DFT results

Task: estimate the HISS + transition-state theory with a kT/h prefactor result for a Ga dangling bond (backed by three N) near the interface of SiO2 on the polar faces of GaN (0.7 Å into the GaN from interface 1, the Ga face, (0001), of GaN against SiO2, total charge 0, reaction: among the atoms of Ga-F + H2O, a step that breaks Ga-F, Ga-O and Ga-O and forms Ga-O, Ga-O and Ga-F) (remark: one path at one site in one model; a more direct path may be much lower; not checked against measurements).
Answer: forward rate per second, log10, at T = 125 °C 9.5, forward rate per second, log10, at T = 400 °C 11.1, log10 k_reverse (s⁻¹) at 125 °C -9.4 and log10 k_reverse (s⁻¹) at 400 °C 0.0